First-principles data

Q: What does AM05 give for LaPt<sub>2</sub>ZnAg in F222 (remark: doubtful: it includes the strain energy of another functional's geometry)?
A: The energy of mixing from LaPt2Zn2 and LaPt2Ag2 in the I4/mmm structure is 23.35 meV/atom.